Simulation summary

[LDA on r2SCAN+rVV10 geometries] freestanding ZrO2 membrane with (001) faces and 6 cation layers, derived from the monoclinic P21/c polymorph, 2×1 cell, bare, doped with 1 Nb for Zr and 1 N for O per 54 Å² cell, dopants in the second cation layer (remark: the same calculation in r2SCAN+rVV10 missed its lab check): E_seg, energy with the dopant at the segregated site minus that with it at the film center = -0.032 eV per Nb